Calculated properties

Formula, System, Theory, Remark, "Vertical optical ionization energy, hole to the valence band, initial charge state +1 [eV]"
baddeleyite-type HfO2, "nearest-neighbor F(i)–H(i) pair, net magnetization 1 μB (q = +1), 0 μB (q = 0)", HISS, the host also self-traps holes; such values missed their lab check, 3.24